| formula | space group | system | method | remark | result |
|---|---|---|---|---|---|
| Sr2ZrTiO6 | C2/m | neutral O vacancy (4-fold site), 30-atom cell | r2SCAN | - | average outward displacement of the defect's nearest neighbors 0.073 Å; maximum displacement of a host atom from its unrelaxed position 0.274 Å |
| Co3PdNi2 | P-6m2, hexagonal | neutral Co-site vacancy (V_Co) (next to 6 Co, 3 Ni and 3 Pd), 54-atom simulation cell | r2SCAN+rVV10 | doubtful | net spin magnetisation per cell 66.76 μB |